{"formula": "rock-salt MgSe", "sg": "Fm-3m", "case": "(100) surface, ending in MgSe over MgSe", "xc": "DFT (r2SCAN)", "outer atoms move out from slab middle (Mg) [Å]": -0.16, "outer atoms move out from slab middle (Se) [Å]": 0.09}
{"formula": "intermetallic Ni₂In₃", "sg": "P-3m1", "case": "(11-20) facet, outermost layer Ni₂In₃, subsurface Ni₂In₃", "xc": "DFT (r2SCAN)", "outer atoms move out from slab middle (Ni) [Å]": -0.14, "outer atoms move out from slab middle (In) [Å]": 0.12}
{"formula": "C₂H₈Cl₂CuN₄", "sg": "C2/c", "case": "(100) facet, outermost layer CuNCl, subsurface N", "xc": "r2SCAN+rVV10", "outer atoms move out from slab middle (N) [Å]": 0.34, "outer atoms move out from slab middle (Cl) [Å]": 0.32, "outer atoms move out from slab middle (Cu) [Å]": -0.08}
{"formula": "X2-Lu₂SiO₅", "case": "(001) facet, outermost layer Lu, subsurface O and O", "xc": "DFT (r2SCAN)", "outer atoms move out from slab middle (Lu) [Å]": -0.47}
{"formula": "Fe₂GeO₅", "sg": "P-1", "case": "(011) facet, outermost layer O, subsurface O and Fe", "xc": "r2SCAN+U", "outer atoms move out from slab middle (O) [Å]": -0.12}
{"formula": "titanium indium nitride (Ti₄InN)", "sg": "Cmcm", "case": "(010) facet, outermost layer 2 Ti, subsurface TiInN", "xc": "DFT (r2SCAN)", "outer atoms move out from slab middle (Ti) [Å]": -0.03}
{"formula": "beryllium phosphide (BeP₂)", "sg": "P4₁2₁2", "case": "(111) facet, outermost layer a half layer of Be, subsurface BeP", "xc": "DFT (r2SCAN)", "outer atoms move out from slab middle (Be) [Å]": -0.67}
{"formula": "KPO₂F₂", "sg": "Pnma", "case": "(100) facet, outermost layer a half layer of F, subsurface PO₂, F, K, a half layer of F and K", "xc": "DFT (r2SCAN)", "outer atoms move out from slab middle (F) [Å]": -0.98}
{"formula": "orthorhombic LaScO₃", "case": "(100) facet, outermost layer 2 O, subsurface LaO", "xc": "DFT (r2SCAN)", "outer atoms move out from slab middle (O) [Å]": -0.31}
{"formula": "titanium tin oxide (TiSnO₃)", "sg": "P2₁/m", "case": "(011) facet, outermost layer Sn, subsurface O", "xc": "r2SCAN+rVV10", "outer atoms move out from slab middle (Sn) [Å]": -0.02}
{"formula": "ytterbium zinc arsenide (YbZn₂As₂)", "sg": "P-3m1", "case": "(10-10) facet, outermost layer a half layer of Yb, subsurface ZnAs", "xc": "DFT (r2SCAN)", "outer atoms move out from slab middle (Yb) [Å]": -0.26}
{"formula": "manganese titanium oxide (MnTiO₄)", "sg": "P2₁/c", "case": "(010) facet, outermost layer 2 O, subsurface MnTi", "xc": "r2SCAN+U", "outer atoms move out from slab middle (O) [Å]": 0.03}
{"formula": "Cu₂CdSiSe₄", "sg": "I-42m", "case": "(001) facet, outermost layer a half layer of Cu, subsurface 2 Se", "xc": "DFT (r2SCAN)", "outer atoms move out from slab middle (Cu) [Å]": -1.16}
{"formula": "LaMg4Pd", "sg": "Pmma", "case": "(100) surface, ending in half a plane of Mg over Mg and LaMgPd", "xc": "DFT (r2SCAN)", "outer atoms move out from slab middle (Mg) [Å]": -0.12}
{"formula": "ordered CaIn₀.₅Ga₀.₅N", "sg": "P4mm", "case": "(110) facet, outermost layer Ca₂InGaN₂, subsurface Ca₂InGaN₂", "xc": "DFT (r2SCAN)", "outer atoms move out from slab middle (Ca) [Å]": -0.08, "outer atoms move out from slab middle (Ga) [Å]": 0.13, "outer atoms move out from slab middle (N) [Å]": -0.10, "outer atoms move out from slab middle (In) [Å]": 0.17}
{"formula": "MgZnMnF6", "sg": "P-31c", "case": "(10-10) surface, ending in half a plane of Mn2F4 over MgZnF4", "xc": "r2SCAN+U", "outer atoms move out from slab middle (F) [Å]": -0.04, "outer atoms move out from slab middle (Mn) [Å]": -0.36}